formula  symmetry  case  method  remark  result
VGeO₄  I4̄  neutral v(O) center, 30-atom cell  HSE06 hybrid DFT  doubtful  calculated widest gap near the Fermi level 1.250 eV
Zr₆CI₁₂  R3̄  Te(I) center (3-fold site), 1 in 24  TM  doubtful: it includes the strain energy of another functional's geometry  substitution energy 0.50 eV